Simulation summary

With DFT-PBEsol, we obtain for the (10-10) surface of Nb2PdAl3 [P63/mmc] (9.0 Å film) a work function Φ of 4.13 eV.

With DFT-HSE06, we obtain for Ba₂SnBi₂ [Cmc2₁] a calculated direct band gap of 0.599 eV.

Calculations on LaYSc₂Zn₂In₂ [P-4m2] with DFT-PBEsol yield a near-Fermi-level density of states (DOS, window half-width ≈ 0.4 eV) of 0.806 states/eV per atom, a Hill shear modulus of 28.12 GPa, a Young's modulus (Voigt–Reuss–Hill average) of 73.78 GPa, a highest zone-center phonon frequency of the computed cell of 204.4 cm^-1, a Hill-averaged Poisson ratio of 0.312 and a longitudinal sound speed in the polycrystalline material of 4.110 km s⁻¹.

Calculations on Lu_Ba in Ba₂RuN₂ [I4/mmm] (site fraction 1/10) with DFT-HSE06 yield a calculated maximum gap around the Fermi energy of 0.466 eV and a calculated energy gap between occupied and unoccupied states of 0.000 eV.

With DFT-PBEsol, we obtain for v_Ag[0] in Ag₃Zn₃In [P6₃/m] (28-atom host supercell, chemical potentials taken from the elemental phases) an energy of formation of 0.59 eV.

Calculations on O_S in InSbS [C2/m] (site fraction 1/12) with r²SCAN+D3(BJ) yield a substitution energy E_sub of -0.87 eV.

With r²SCAN+D3(BJ), we obtain for Hᵢ[0] in MoGaO₄ [I4₁md] (supercell of 36 atoms) a calculated maximum gap around the Fermi energy of 0.411 eV and a calculated energy gap between occupied and unoccupied states of 0.230 eV.

With DFT-r2SCAN, we obtain for Mg_Cu[0] in stannite-type MgCu₂SnSe₄ (supercell of 32 atoms) an average outward breathing displacement of the defect's nearest neighbours of 0.124 Å and a largest displacement of a host atom of 0.134 Å.

Calculations on Hf substituting for Lu in Lu3Al5O12 [Ia-3d] (1 in 12) with MS2 yield a total spin magnetic moment of the cell of 1 μ_B and a maximum spin magnetic moment on a single atom of 0.515 μ_B.

Calculations on P_S (site 1 of 3) in Mg₃HgS₄ [Pmn2₁] (site fraction 1/16) with r²SCAN0 yield a calculated energy gap between occupied and unoccupied states of 2.429 eV, a total spin magnetic moment of the cell of 1 μ_B and a maximum spin magnetic moment on a single atom of 0.468 μ_B.

With DFT-HSE06, we obtain for v_Pd[0] (site 2 of 4) in YNb₂Pd₉ [P4/mmm] (supercell of 24 atoms) a near-Fermi-level density of states (DOS, window half-width ≈ 0.4 eV) of 0.481 states/eV per atom.

Calculations on v_Hf[0] (site 2 of 2) in Hf₄SnAsN₂ [P-6m2] (32-atom host supercell, chemical potentials taken from the elemental phases) with PET-OMat-S (machine-learned potential) yield an energy of formation of 1.79 eV.